Simulation summary

When NH3* + I* → NH2* + HI* on Mo(321) predosed to 6.3 I per nm² (cell cross-section 1.11 nm^2) is calculated with RPBE//rev-vdW-DF2, the reaction barrier referenced to the separately adsorbed reactants is 1.81 eV and the ETS(covered) − ETS(clean), both relative to the gas phase is 1.73 eV.
When the elementary step HCl* → Cl* + H* on the Si-terminated TaSi2(10-12) surface bearing 5.2 pre-adsorbed Cl per nm² (cell cross-section 1.53 nm^2) is calculated with rev-vdW-DF2 (remark: not checked against measurements), the reaction energy for separately adsorbed reactants and products is -1.16 eV.
We ran ωB97M-V//ωB97X-D3(BJ) on the reactant-side complex (gas-phase protolysis, Hf(OH)Cl3 + H2O → Hf(OH)2Cl2 + HCl) (singlet state) (remark: not checked against measurements) and found that its relative enthalpy at 298 K (vs. separated reactants) is -66.6 kJ mol⁻¹.
We ran r2SCAN on a Ga atom (bonded to 4 O; 3.53 Å from the defect) at an O vacancy (charge +2; the missing O was bonded to 2 Ga and 1 Zn; nearest metals Ga at 1.8 Å, Zn at 2.4 Å, Ga at 2.5 Å, Ga at 3.2 Å and Ga at 3.5 Å) in amorphous Ga-Zn mixed oxide with a molar Ga-to-Zn ratio of 5:1 (remark: such values missed their lab check; a learned potential made the glass) and found that its ⁷¹Ga QCC (C_Q) is 11.3 MHz and its electric field gradient asymmetry parameter is 0.89.
We ran HISS + one-dimensional multiphonon theory with HSE06 coupling on a hydrogen interstitial (H_{i}) in sphalerite (zinc sulfide) (spin-polarized, total moment 1 μB at charge state 0 and 0 μB at charge state -1) (remark: one charge is never the lowest (negative U); such values missed their lab check badly, and real capture can be far faster) and found that its σn(T = 300 K) for direct multiphonon capture of an electron at a defect of charge 0 is 7.4e-19 cm².
We ran r²SCAN on r²SCAN+rVV10 geometries on a C atom (in CO; bonded to O, and to 3 Ir of the surface) of the adsorbed product of the step CCTBA → CO* + C11H10Co2O5* (CCTBA dissociates at its Co-C bond) on Ir(111) (clean surface) (at a coverage of 0.98/nm²) (remark: the product may have lower forms) and found that its ground-state QTAIM charge of C is 0.72 e, its Bader charge on core-ionised C, counting the hole's positive charge is -0.01 e and its ΔN_Bader of the adsorbate (core-hole state minus ground state, overestimates charge transfer) is 1.20.
We ran PBEsol on HSE06 geometries on the titanium-hydrogen pair (Ti_{Hf}–H_{i}) in hafnon (hafnium silicate) (charge 0, spin 1/2, about C1 symmetry, nucleus: Ti with 8 O at 2.03 to 2.33 Å, part of the defect and with the most spin) and found that its Voronoi spin population of the atom is 0.889 electrons.
When Al_Cd-doped wurtzite CdS (P63mc, 2.78% of Cd sites, 5.5×10²⁰ cm⁻³) (periodic impurity array (q = 0), undoped r2SCAN+rVV10 latt. params., w/o SOC) is calculated with HSE06 on r²SCAN geometries (remark: not checked against measurements), the EF − EC is 0.960 eV.
When an ordered monolayer of the phosphonic acid C18H39O3P (R-PO(OH)2 → RPO3H* + ½ H2, R = octadecyl) on unmodified nickel (111) (packing density 3.85 molecules/nm², 1 per supercell) is calculated with r²SCAN+rVV10 on rev-vdW-DF2 geometries (remark: this kind of calculation missed its lab check; such changes were mostly too negative), the work function shift relative to the uncoated surface is -1.07 eV.
When solid-phase Se2Cl2 (molecular crystal in the P21/c structure, primitive cell of 4 formula units) is calculated with r²SCAN+rVV10//rev-vdW-DF2 (remark: the same calculation in rev-vdW-DF2 missed its lab check on differences between like compounds; the crystal's bond lengths may be wrong, to judge by measurements), the magnitude of the static lattice energy (vibrations neglected) is 70.3 kJ mol⁻¹ and the subl. enthalpy (298 K) is 65.5 kJ mol⁻¹.
When an N vacancy near the interface of Si3N4 on GaN(1-100) (2.5 Å into the amorphous Si3N4 from interface 2, at a site bonded to 3 Si) is calculated with r2SCAN (remark: one site in one model; the same calculation in HSE06 missed its lab check), the effective U for charge state +1 is 2.26 eV and the effective U for charge state 0 is 0.74 eV.
We ran HSE06 + one-dimensional multiphonon theory on the indium-vacancy pair (InZn–VO) in zinc oxide (ZnO) (total spin moment of 0 μB in the +3 charge state and 1 μB in the +2 charge state, with a metastable structure in the +3 charge state) (remark: one charge is never the lowest (negative U); the pair isn't bound at some charges; one vibration describes it poorly; from an extrapolated curve; near or past the s-wave limit, so it only shows fast capture; such values missed their lab check badly, and real capture can be far faster) and found that its σn(T = 300 K) for direct multiphonon capture of an electron at a defect of charge +3 is 2e-13 cm², its σn(T = 150 K) for direct multiphonon capture of an electron at a defect of charge +3 is 7e-14 cm², its σn(T = 450 K) for direct multiphonon capture of an electron at a defect of charge +3 is 3.5e-13 cm², its direct multiphonon rate coefficient for electron capture at T = 300 K into the defect with initial charge q = +3 is 4.6e-06 cm³/s and its Ea of the electron capture cross section around 300 K, defect initially in charge state +3 is 0.04 eV.
We ran PBEsol on the band of the bend of OH bonded to two Hf (the highest in wavenumber of 3 such; one mode per cell) at the reacting site after the step O-H* + O-MoO2Cl* → (O)2MoO2* + HCl (earlier: MoO2Cl2 binds at O-H and loses Cl as HCl) on hydroxylated monoclinic HfO2(001), with 7.6 bridging OH per nm² (1.1 nm² cell) (remark: not checked against measurements; the product may have lower forms) and found that its absolute IR intensity A per cell (E-field perpendicular to the surface) is 0.0 km/mol.
We ran RPBE on grain boundary diffusion of Ir along the Σ5 (210)[001] symmetric tilt grain boundary in fcc Rh (remark: the same calculation in r2SCAN missed its lab check) and found that its Em of the substitutional Ir–Rh vacancy pair along [1-20] is 1.27 eV, its Em(Ir_i) along [001], interstitial or interstitialcy is 0.93 eV and its Em(Ir_i) along [1-20], interstitial or interstitialcy is 1.20 eV.
We ran ωB97X-D3(BJ) on the transition state of the gas-phase protolysis BCl(CH3)2 + HCl → BCl2CH3 + CH4 (singlet path) and found that its r_B–C (breaking bond) is 1.72 angstrom, its breaking-bond B-C MBO is 0.81, its r_H–Cl (breaking bond) is 1.54 angstrom, its breaking-bond H-Cl MBO is 0.47, its length of the forming B–Cl bond is 2.16 angstrom and its Mayer's bond order for the nascent boron-chlorine bond is 0.63.
We ran HISS on a near-interface Si vacancy with added H at HfSiO4 on Si(001) (distance from interface 1 3.1 Å, within Si, upper (001) face adjoining HfSiO4) (remark: one site in one model; includes a wider rearrangement of the stack; the defect moves or rebonds away from this site; not checked against measurements) and found that its passivation reaction energy ΔEr (products minus reactants, H2 molecules as the atom reservoir, EF at mid-gap of Si) is 0.38 eV.